Relaxed structures from a DFT study of Ti on Al's site near the interface of amorphous Al2O3 on amorphous InGaZnO4

They can include metastable forms and reference structures, such as a clean host or a free molecule. Learned potentials proposed many of the starting structures, and made any amorphous part.

A periodic cell (Al103Ga40In40O316TiZn40, charge +1), relaxed in HSE06:
540
Lattice="11 11 0 -11 11 0 0 0 25.6374" pbc="T T T"
O -3.424 9.457 0.213
O 7.585 9.462 0.162
O 0.243 9.904 0.217
O 0.281 20.906 0.214
Ga -2.68 3.747 0.291
Ga -2.669 14.731 0.306
In 2.562 3.939 0.472
In 2.596 14.954 0.474
O -5.291 7.183 0.64
Zn -4.095 11.21 0.664
Zn 6.92 11.25 0.65
Zn -7.451 11.545 0.679
Zn 3.539 11.545 0.659
O 5.784 7.244 0.785
In -1.568 20.064 1.035
Ga -5.308 5.308 1.083
O -2.039 5.327 1.072
In -0.067 6.124 1.14
In -7.413 7.518 1.063
In 3.501 7.516 1.097
O 1.354 7.717 1.113
In -1.602 9.061 1.053
Ga -5.323 16.217 1.109
O -2.018 16.309 1.091
O 1.402 18.703 1.116
O 3.841 5.427 1.186
O -5.193 14.202 1.177
O 5.846 14.243 1.194
In -0.035 17.119 1.155
O 3.838 16.397 1.276
O -1.906 2.681 1.604
Zn 0 2.88 1.616
O -7.655 9.802 1.575
O 3.332 9.797 1.572
O -7.942 13.219 1.637
O 3.053 13.213 1.624
O -1.9 13.661 1.614
Zn 0.013 13.867 1.619
O 0.39 0.95 1.709
O 0.396 11.93 1.722
Zn -9.53 9.641 1.821
Zn 1.445 9.687 1.812
O 0.929 4.474 2.17
O 0.927 15.463 2.18
O -5.209 11.276 2.313
O 5.816 11.28 2.308
O 8.799 10.552 2.434
O -1.346 7.519 2.519
O -2.201 10.552 2.482
O -1.342 18.525 2.507
Ga -5.195 13.088 2.582
Ga 5.815 13.101 2.57
O -4.623 5.57 2.868
Zn -2.566 5.797 2.939
O -4.639 16.524 2.867
Zn -2.551 16.788 2.949
O -6.706 7.695 3.072
O 4.27 7.676 3.066
Ga -0.637 11.28 3.087
Ga 10.361 11.281 3.062
Ga -8.162 13.016 3.436
Ga 2.844 13.018 3.426
Zn -2.142 2.855 3.514
O 0.406 9.712 3.487
In -6.732 9.869 3.464
In 4.261 9.865 3.459
Zn -2.142 13.84 3.521
O 0.402 20.715 3.475
O 1.075 6.706 3.702
O 1.067 17.705 3.696
O -3.828 13.027 3.807
O 7.179 13.032 3.8
Ga -0.248 7.961 3.946
O -6.401 13.646 3.894
O 4.601 13.65 3.878
Ga -0.25 18.965 3.939
Ga 1.347 4.862 3.964
Zn -5.997 15.652 4.036
Zn 5.001 15.664 3.99
Ga 1.357 15.862 3.965
In -3.614 10.894 4.143
In 7.375 10.898 4.114
O -8.109 11.335 4.105
O 2.893 11.334 4.096
O -1.696 4.547 4.259
Zn 2.882 7.099 4.301
In -4.989 7.325 4.296
In 6.005 7.312 4.277
O -1.696 15.531 4.268
Zn 2.885 18.106 4.266
O 1.622 2.996 4.355
O -4.974 9.38 4.402
O 6.03 9.364 4.362
O 1.639 13.996 4.362
O -0.892 1.436 4.463
O -0.883 12.442 4.486
O 3.209 5.16 4.566
O 3.214 16.17 4.563
O -3.11 6.898 5.015
Zn -9.396 10.173 5.028
Zn 1.609 10.172 5.031
O -3.114 17.874 4.983
O -8.034 8.823 5.125
O 2.979 8.828 5.124
O -2.249 10.069 5.515
O 8.74 10.06 5.477
Ga -5.319 13.38 5.531
Ga 5.681 13.39 5.515
O -4.823 15.174 5.55
O 6.172 15.184 5.525
Zn 0.12 2.958 5.677
O -0.374 8.107 5.738
Zn 0.124 13.96 5.676
O -0.386 19.106 5.729
O 0.856 4.91 5.885
O 6.539 11.85 5.915
O -4.444 11.854 5.939
O 0.857 15.912 5.882
In -2.758 5.001 5.955
In -2.749 15.986 5.964
O -5.955 6.837 6.126
O 5.044 6.827 6.111
In 2.774 4.036 6.392
In 2.782 15.037 6.38
In -1.228 11.539 6.499
In 9.761 11.532 6.465
In -2.36 19.218 6.547
In -2.346 8.225 6.578
O -6.885 13.315 6.596
O 4.12 13.317 6.588
Zn 0.277 6.542 6.724
O -10.186 10.735 6.721
O 0.828 10.738 6.726
Zn 0.277 17.546 6.717
In -7.138 8.301 6.936
In 3.871 8.296 6.937
O -1.287 2.593 7.012
O -1.282 13.604 7.03
Zn -8.281 11.937 7.139
Zn 2.724 11.939 7.128
O 1.475 2.537 7.194
O 1.481 13.541 7.193
O -6.861 10.396 7.305
O 4.147 10.391 7.295
Zn -5.371 5.403 7.394
O -1.608 6.304 7.369
Zn -5.366 16.397 7.394
O -1.614 17.309 7.359
O 1.735 7.7 7.609
O 1.722 18.704 7.614
In -4.628 10.815 7.682
In 6.365 10.814 7.661
O -3.577 4.44 7.784
O -3.944 8.811 7.813
O 7.05 8.805 7.787
O -3.568 15.439 7.797
Ga 0.82 9.311 7.924
Ga 0.818 20.319 7.93
O 3.99 4.495 8.002
O 3.987 15.494 8.001
O 8.433 11.417 8.127
O -2.56 11.422 8.159
In -2.911 13.559 8.517
In 8.084 13.555 8.489
O -4.918 12.889 8.649
O 6.081 12.888 8.643
Ga -6.587 13.719 8.563
Ga 4.412 13.721 8.561
O -0.865 9.06 8.655
O -0.868 20.068 8.661
In 0.245 3.019 8.832
In 0.245 14.024 8.825
Zn -2.447 5.513 9.013
O -6.807 8.33 9.03
O 4.201 8.328 9.027
Zn -2.436 16.517 9.015
O -7.67 12.174 9.133
O 3.338 12.168 9.118
Ga -7.117 10.225 9.198
Ga 3.889 10.224 9.189
O -5.087 6.114 9.286
O 5.913 6.118 9.278
O -9.028 9.777 9.36
O 1.979 9.773 9.351
O -0.03 12.094 9.55
O -0.029 1.094 9.563
O -1.573 3.781 9.619
Zn 2.26 7.61 9.58
In 6.302 8.142 9.639
O -1.557 14.796 9.637
Zn 2.253 18.596 9.582
In -4.708 8.14 9.65
O -5.301 10.386 9.788
O 5.709 10.378 9.773
O 1.686 3.907 10.004
In -1.63 10.928 9.998
In 9.371 10.911 9.956
O 1.669 14.904 10.021
O -2.668 7.055 10.229
Ga -1.012 7.91 10.157
Zn -9.335 11.508 10.18
Zn 1.671 11.514 10.15
O -2.673 18.064 10.225
Ga -1.012 18.911 10.159
Ga 4.705 5.298 10.377
O 0.496 6.94 10.4
O -6.472 14.44 10.372
O 4.516 14.44 10.374
Ga 4.7 16.299 10.384
O 0.485 17.927 10.401
Zn 6.142 12.228 10.546
Zn -4.862 12.243 10.557
O -2.91 12.506 10.592
O 8.093 12.479 10.579
O 3.221 6.437 10.769
O 3.219 17.436 10.775
Ga 2.876 3.026 11.18
Ga 2.868 14.03 11.194
O -1.253 9.375 11.321
O -1.252 20.381 11.315
In 1.234 5.354 11.595
In 1.195 16.331 11.612
In -1.828 2.835 11.718
O -8.822 12.436 11.741
O 2.182 12.424 11.722
In -1.809 13.846 11.744
O -7.62 9.378 11.869
O 3.388 9.364 11.862
O -5.556 5.94 12.04
O 5.446 5.939 12.033
Zn -3.457 6.272 11.976
Ga -6.779 7.527 11.995
Ga 4.233 7.525 11.991
O -5.109 8.49 11.957
O 5.899 8.491 11.957
Zn -3.455 17.272 11.974
O -0.073 3.731 12.175
O -5.741 12.223 12.243
O 5.276 12.214 12.239
O -0.057 14.7 12.26
O -2.876 4.518 12.406
Zn -6.004 10.337 12.423
Zn 4.996 10.333 12.429
O -2.883 15.52 12.405
O 2.856 4.27 12.501
O 2.847 15.27 12.517
O -0.846 1.149 12.83
O -0.869 12.093 12.799
Ga 0.976 1.307 13.115
Ga -1.203 8.932 13.123
Ga 0.953 12.274 13.071
Ga -1.204 19.932 13.11
O -2.703 7.754 13.219
O -2.698 18.75 13.215
Ga 2.287 9.108 13.343
Zn 4.356 4.904 13.447
O 0.548 8.263 13.435
Ga -8.712 9.13 13.357
Zn 4.357 15.901 13.449
O 0.55 19.288 13.44
O 3.273 7.353 13.524
O 3.268 18.369 13.53
O 0.632 5.593 13.674
Ga -5.06 13.043 13.701
Ga 5.953 13.041 13.695
O 0.604 16.615 13.657
Ga -4.313 8.436 13.77
Ga 6.694 8.436 13.767
O -3.209 13.187 13.791
O 7.805 13.2 13.803
Al 0.003 3.999 13.924
O 1.537 10.749 13.92
O -9.463 10.774 13.951
O -5.122 14.845 14.03
O 5.88 14.84 14.024
Al 0.059 15 14.042
Al -3.238 4.068 14.073
O -4.755 10.185 14.081
O 6.255 10.185 14.08
Al -3.239 15.059 14.069
O 1.019 13.549 14.344
O 1.022 2.637 14.355
O -1.502 9.93 14.616
O 9.485 9.933 14.595
Al 0.662 6.973 14.67
Al 0.66 17.985 14.662
O -1.521 3.878 14.849
In -1.695 12.058 14.795
In 9.31 12.06 14.805
O -1.546 14.824 14.85
O -3.529 5.582 15.051
O -7.893 9.237 15.131
O 3.121 9.233 15.115
O -3.518 16.576 15.053
O -5.252 7.612 15.232
O 5.756 7.607 15.227
Al -7.351 7.512 15.34
Al 3.659 7.511 15.336
O 4.144 5.703 15.36
O -5.685 12.452 15.381
O 5.332 12.452 15.376
O 4.136 16.704 15.359
O -0.787 7.231 15.62
O -0.791 18.237 15.611
Al -9.051 10.445 15.691
Al 1.956 10.441 15.656
Al -4.818 10.932 15.678
Al 6.197 10.932 15.677
Al -5.164 5.697 15.84
O 1.991 6.774 15.766
O 3.086 14.409 15.846
Al -5.157 16.681 15.832
O 1.982 17.775 15.762
O 3.078 3.413 15.864
Al 1.398 2.546 16.119
Al 2.49 5.063 16.13
Al -2.351 6.488 16.063
Al -1.155 8.966 16.079
Al 1.419 13.531 16.091
O 0.682 15.268 16.145
Al 2.465 16.053 16.104
Al -2.349 17.489 16.066
Al -1.167 19.972 16.053
O -3.18 11.317 16.224
O 7.835 11.307 16.231
O -8.763 12.017 16.325
O 2.252 12.002 16.312
O -0.47 1.888 16.422
O 0.709 4.277 16.383
O -2.801 8.241 16.375
O 8.199 8.242 16.383
O 0.487 9.656 16.376
Al -6.4 13.759 16.428
Al 4.613 13.767 16.41
O 0.459 20.67 16.395
O -0.462 12.872 16.46
Al -1.15 3.586 16.68
Al -1.159 14.576 16.666
O -5.465 9.756 16.807
O 5.55 9.756 16.805
O -5.243 15.095 16.784
O 5.757 15.106 16.782
Al -4.48 8.222 16.937
Al 6.515 8.212 16.934
O -2.069 5.143 17.209
O -2.911 13.809 17.247
O 8.081 13.807 17.229
O -2.063 16.142 17.21
O -7.036 7.671 17.302
O 3.983 7.681 17.299
O -4.345 6.397 17.373
O -4.34 17.385 17.373
Al -3.706 4.318 17.622
Al -3.709 15.318 17.625
O -8.28 10.171 17.7
O 2.743 10.172 17.706
Al -6.813 9.318 17.847
Al 4.206 9.325 17.849
Al -3.097 12.154 17.775
Al 7.917 12.158 17.775
O 2.601 5.233 17.893
O -6.706 12.931 17.94
O 4.311 12.934 17.922
O 2.539 16.214 17.874
O 1.534 2.548 18.116
Al 0.999 9.58 18.083
Al 2.648 12.059 18.14
O 1.547 13.572 18.07
Al 0.977 20.581 18.105
Al -8.367 12.055 18.161
Al 2.762 6.897 18.347
Al 2.741 17.88 18.341
O -0.707 3.495 18.529
Al 1.137 4.329 18.504
O -0.808 9.085 18.538
O -0.672 14.507 18.5
O 1.392 7.954 18.585
Al -0.107 12.783 18.632
Al 1.15 15.306 18.612
O 1.382 18.948 18.579
O -0.804 20.087 18.587
Al -0.102 1.802 18.717
O -4.262 8.5 18.72
O 6.727 8.489 18.724
O 6.5 11.543 18.651
O -4.51 11.551 18.657
O -1.669 11.803 18.744
O 0.872 11.195 18.835
O 9.335 11.819 18.763
O 0.113 5.754 18.87
O -10.143 11.193 18.871
O 0.121 16.748 18.89
Al -3.792 6.787 19.145
Al -3.79 17.781 19.147
Al -1.537 5.047 19.212
Al -1.536 16.046 19.2
O -3.538 4.744 19.332
O -2.058 6.833 19.335
Al -0.305 7.435 19.266
O -3.542 15.739 19.337
O -2.055 17.827 19.333
Al -0.302 18.434 19.28
Al -5.889 12.512 19.479
Al 5.129 12.518 19.46
O -6.449 9.354 19.632
O 4.563 9.366 19.641
Al -1.518 10.29 19.638
Al 9.5 10.309 19.659
Al -4.618 9.976 19.788
Al 6.39 9.98 19.779
O -7.656 11.875 19.896
O 3.359 11.903 19.878
O 3.477 17.735 19.949
O 3.493 6.762 19.953
O 1.888 4.267 20.308
O 1.866 15.247 20.34
O -5.037 6.396 20.362
O 5.974 6.401 20.379
O 0.445 12.903 20.442
O 6 13.808 20.442
O 0.447 1.904 20.5
O -3.003 10.173 20.499
O 8.001 10.169 20.491
O -5.057 13.828 20.476
Al -6.147 7.769 20.737
Al 4.866 7.785 20.732
Al -10.029 11.188 20.749
Al 0.958 11.189 20.715
Al -4.831 15.636 20.788
Al 6.165 15.631 20.776
O -1.228 4.713 20.942
O -8.94 9.746 20.862
O 2.077 9.766 20.862
Al -7.25 10.456 20.949
Al 3.757 10.498 20.932
O -5.419 11.365 20.886
O 5.588 11.361 20.884
O -1.23 15.7 20.928
Al 2.946 5.491 21.04
O 0.099 7.477 20.995
Al 2.966 16.46 21.046
O 0.113 18.459 21.006
O -0.56 10.345 21.073
O -0.569 21.375 21.109
Al 1.32 3.038 21.442
O -4.806 8.8 21.457
O 6.207 8.795 21.49
Al 1.294 13.992 21.457
O 4.387 15.544 21.63
O 4.388 4.662 21.736
Al 0.06 5.781 21.796
Al 1.649 8.17 21.756
Al -4.41 12.67 21.811
Al 6.632 12.677 21.771
Al 0.086 16.751 21.777
Al 1.666 19.152 21.768
O -7.383 8.249 22
O 3.622 8.222 22.004
O 1.825 6.297 22.139
Al -3.408 9.625 22.124
Al 7.61 9.641 22.12
O 1.843 17.264 22.143
O -2.744 13.347 22.238
O 8.267 13.365 22.234
O -3.822 4.84 22.305
O -3.8 15.853 22.311
Al -2.125 4.211 22.387
Al -2.1 15.179 22.381
O 0.968 11.463 22.529
O 2.672 13.45 22.499
O -8.305 13.451 22.478
O 0.467 3.998 22.623
O -9.99 11.426 22.564
O 0.421 14.949 22.621
O 3.844 10.958 22.735
O -7.128 10.933 22.753
Al -0.409 10.229 22.862
Al 4.144 14.328 22.894
Al -6.86 14.356 22.908
Al -0.389 21.233 22.887
O -1.951 9.068 22.981
O 9.053 9.067 22.994
O -3.994 11.116 23.01
O 7.053 11.139 22.998
O -1.213 5.933 23.08
O 5.567 13.267 23.11
O -5.391 13.396 23.129
O -1.152 16.917 23.077
O 0.76 8.851 23.267
Al 2.433 11.848 23.296
Al -8.524 11.854 23.304
O 0.734 19.808 23.275
O -5.968 6.452 23.594
Al -6.846 7.918 23.623
Al 4.123 8.078 23.638
Al -4.43 5.75 23.705
Al -1.726 7.453 23.748
Al -5.642 10.831 23.72
Al 5.36 11.052 23.673
Al -4.356 16.732 23.725
Al -1.6 18.461 23.722
Al 8.686 12.707 23.843
O 5.277 6.786 23.852
Al -2.328 12.703 23.854
O -1.68 3.537 24.186
O -3.418 7.145 24.184
O -5.626 9.128 24.235
O -1.03 11.52 24.169
O 9.987 11.528 24.179
O -1.697 14.539 24.195
O -3.268 18.069 24.224
Al 0.103 3.93 24.307
O 5.296 9.321 24.263
Al 0.096 14.919 24.316
O -6.939 14.483 24.672
O 4.084 14.489 24.654
O 2.822 8.07 24.779
O 2.843 19.058 24.758
Al 1.015 8.397 25.005
O -8.844 11.546 24.965
O 2.127 11.519 24.955
Al -5.296 13.625 25.019
Al 5.726 13.691 25.046
Al 1.064 19.386 25.014
O -4.319 4.582 25.082
Ti 6.493 8.149 25.107
O -4.325 15.618 25.126
O 0.992 5.134 25.21
O -0.746 7.655 25.216
Al -4.439 8.207 25.178
O -5.806 11.804 25.211
O 5.195 11.874 25.25
O -3.505 12.968 25.181
O 7.506 12.966 25.168
O 1.005 16.11 25.215
O -0.701 18.651 25.236
O 0.587 2.574 25.32
O 0.554 13.552 25.322
Al 0.442 0.743 25.481
Al 0.413 11.732 25.479
